MgZnO2 (Pmc21) with W on 6.25% of the Zn sites (1.3×10²¹ cm⁻³), ordered alloy, periodic array of neutral dopants, at the undoped r2SCAN lattice, site symmetry 1, no spin-orbit coupling by LAK on r2SCAN geometries (remark: not checked against measurements; another form is close in energy, and other methods may prefer it) -> computed centre of the second-lowest majority-spin W d defect level in the gap relative to the valence-band edge 2.38 eV, computed bottom of the second-lowest majority-spin W d level in the gap (above the valence band edge) 2.37 eV, computed top of the second-lowest majority-spin W d level in the gap (above the valence band edge) 2.40 eV, occupancy of the next-to-lowest majority-spin W d level within the gap 100 %, share on W of the second-lowest majority-spin W d level in the gap 66 %